DFT results

With DFT-PBE, we obtain for Ag4BrCl3 (Pm-3m, cubic) an ε(0) of 18.0. Calculations on Al2InB3Sb6 (Cm, monoclinic) with DFT-PBEsol yield a V/N of 24.0 Å³/atom. Calculations on As substituting for Si (next to 9 Si, 2 Ti and 3 Zr) in ZrTiSi4 (F222) (4.17% As) with DFT-PBEsol yield a density of states within about 0.4 eV of the Fermi energy of 0.329 states/eV per atom. With DFT-HSE06, we obtain for Ba4ZrTiSn2O12 (I4/mmm, tetragonal) (remark: doubtful: it includes the strain energy of another functional's geometry) a mixing energy relative to Ba2TiSnO6 and Ba2ZrSnO6 in the P4/mmm structure of -2.434 meV per atom. With DFT-PBE, we obtain for the (110) surface plane of 3C-carborundum (F-43m, cubic) (H-capped slab of thickness 9.3 Å) a film thickness t between the outermost non-hydrogen atom centers of 7.711 Å and a minimum pair distance r_min (H atoms omitted) of 1.875 Å. Calculations on a neutral Nb antisite on the Ti site (NbTi) in TiTaNbC3 (Imm2, orthorhombic) (30-site supercell) with DFT-PBEsol yield an average nearest-neighbor outward relaxation at the defect site of 0.027 Å and a displacement d_max of the most displaced host atom of 0.031 Å. With DFT-r2SCAN, we obtain for the (10-10) surface plane of hcp aluminium (P6_3/mmc, hexagonal) (4.9-Å-thick slab) a density of states within about 0.2 eV of the Fermi energy of 0.417 states/eV per atom. With DFT-r2SCAN, we obtain for a neutral N vacancy (VN) (site 6 of 6) in GaAlB4N6 (Cm, monoclinic) (36-site supercell) a calculated largest energy gap near the Fermi level of 1.330 eV and a calculated energy of the lowest unoccupied state relative to the highest occupied state of 0.170 eV.